DFT results

At the r²SCAN level, an O atom (bonded to 2 In and 2 Zn; 3.77 Å from the defect) at an O vacancy holding one H (charge +1; as H on metal; the missing O was bonded to 2 In, 1 Ga and 1 Zn; nearest metals Zn at 2.1 Å, Ga at 2.2 Å, In at 2.6 Å, In at 2.7 Å and Ga at 3.3 Å) in low-density a-InGaZnO₄ (ρ = 4.75 g/cm³) (remark: not checked against measurements; a learned potential made the glass; without the cell's charged background, about 0.2 eV higher per unit of positive charge; with the core hole its sign may differ) shows an O 1s BE shift (initial state only) vs. mean O BE of the defect-free film of 0.21 eV and an initial-state O 1s core-level shift (CLS) from the same atom's binding energy in the pristine structure of 0.41 eV.